Within r2SCAN, La<sub>7</sub>Mg [Fm-3m, #225] (face: (1 0 0)) is found to have a surface energy of the most stable (100) termination of 0.72 J/m^2 and a Φ_(100) (most stable termination) of 2.82 eV.